## BaLaO in P4/nmm
r2SCAN results
B_0: 22 GPa

## Y4AgHg3 in I4/mmm
PBEsol results
B_0: 75 GPa